| crystal | symmetry | method | reflectivity at 450 nm [%] | reflectivity at 550 nm [%] | reflectivity at 633 nm [%] | reflectivity at 650 nm [%] |
|---|---|---|---|---|---|---|
| Ba₃Sr₂Au₄Zn₂ | P3̄m1, no. 164 | r2SCAN+rVV10 | 52 | 65 | 71 | 72 |
| Sn₃SeS₂ | C2/c, no. 15 | r2SCAN+rVV10 | 63 | 58 | 56 | 55 |
| La₂Pd₅Cu₂Ag | P4/mbm, no. 127 | DFT (r2SCAN) | 49 | 56 | 56 | 55 |
| Pd₅PtAu₂ | Pbam, no. 55 | DFT (r2SCAN) | 63 | 66 | 70 | 71 |
| LaIr₃P | I4mm, no. 107 | DFT (r2SCAN) | 49 | 53 | 59 | 60 |
| LiBaAgAs2 | I-4m2 | DFT (r2SCAN) | 34 | 42 | 40 | 40 |
| Sr3Ag3In8 | Immm | DFT (r2SCAN) | 64 | 62 | 62 | 62 |
| Nb2Se | C2/m | DFT (r2SCAN) | 49 | 53 | 53 | 54 |